## Ir thermal ALD on Ir(100) with CpIr(cod) as precursor and N2H4 as co-reactant, doses: 10 Pa for 2 s then 100 Pa for 10 s, with 5 s purges, cod: 1,5-cyclooctadiene
a mean-field microkinetic model on r²SCAN+rVV10//rev-vdW-DF2 (worse than guessing on published processes) results
remark: this model missed its lab check; the model has no sink for the precursor's carbon, so any that stays limits growth
lowest temperature of the ALD window (scanned from 50 to 400 °C): 375 °C